Compound  Symmetry  System  Theory  Remark  Defect formation energy [eV]
Ni5PdFe6  Cmmm, orthorhombic  neutral vacant Fe site (Va_Fe) (next to 4 Fe, 6 Ni and 2 Pd), 36 atoms per supercell, pure elements as reference  MACE-MPA-0 (machine-learned potential)  -  1.4
In3CuAu12  Amm2, orthorhombic  neutral antisite In on the Au sublattice (In_Au) (site 3 of 7), 32 atoms per supercell, pure elements as reference  DFT (r2SCAN)  -  -0.3
ordered Mg0.125Zn0.875S0.125Se0.875  Cm, monoclinic  neutral Mg self-interstitial (Mg_i), 32 atoms per supercell, pure elements as reference  DFT (LDA)  doubtful: it includes the strain energy of another functional's geometry  1.6
Zn6S3Se2Te  Cm, monoclinic  neutral vacant Zn site (Va_Zn) (next to 1 S, 1 Se and 2 Te), 36 atoms per supercell, pure elements as reference  DFT-PBEsol  -  2.0
Nb4Ta2As3P3  Imm2, orthorhombic  neutral vacant Ta site (Va_Ta) (next to 2 As and 4 P), 48 atoms per supercell, pure elements as reference  DFT (r2SCAN)  -  3.9
GaZnRh4Sc2  P4/mmm, tetragonal  neutral antisite Rh on the Sc sublattice (Rh_Sc) (site 1 of 2), 32 atoms per supercell, pure elements as reference  PET-MAD-S 1.6 (machine-learned potential)  -  3.0
Zn2CdSe3  -  neutral vacant Zn site (Va_Zn) in a sheet, 36 atoms per supercell, pure elements as reference  PET-OMat-S (machine-learned potential)  -  2.1
Sr2PtZn3Ga4  P-4m2  neutral Zn vacancy (4-fold site), 30-atom cell, from the pure elements  hybrid DFT (HSE06)  doubtful: it includes the strain energy of another functional's geometry  0.5